Simulation summary

When orthorhombic copper cobalt fluoride (CuCoF4) in Immm is calculated with CHGNet 0.3.0 (machine-learned potential), the Γ-point frequency of the computational cell's topmost phonon branch is 323.1 cm^-1.